First-principles data

In1 La2 Sn5 (No. 55) was studied in r2SCAN, where its In 5p PDOS per atom integrated over occupied states equals 1.7, its centre of gravity of the occupied In 5p states with respect to the Fermi energy equals -3.20 eV, its Sn 5s PDOS per atom integrated over occupied states equals 1.5, its centre of gravity of the occupied Sn 5s states with respect to the Fermi energy equals -7.09 eV, its Sn 5p PDOS per atom integrated over occupied states equals 2.4 and its centre of gravity of the occupied Sn 5p states with respect to the Fermi energy equals -2.72 eV.

Within r²SCAN+rVV10, Po3 Sc1 U1 (No. 63) is found to have a U 6d PDOS per atom integrated over occupied states of 2.1, a centre of gravity of the occupied U 6d states with respect to the Fermi energy of -3.45 eV, a U 5f PDOS per atom integrated over occupied states of 3.2, a centre of gravity of the occupied U 5f states with respect to the Fermi energy of -0.55 eV, a Sc 3d PDOS per atom integrated over occupied states of 1.7 and a centre of gravity of the occupied Sc 3d states with respect to the Fermi energy of -2.68 eV.

Ir2 Ru3 V3 (No. 47) was studied in r2SCAN, where its compression modulus equals 292 GPa.

CoPaF6 (R-3) was studied in r²SCAN+U, where its Co magnetic moment equals 2.65 Bohr magnetons and its Pa magnetic moment equals 0.81 Bohr magnetons.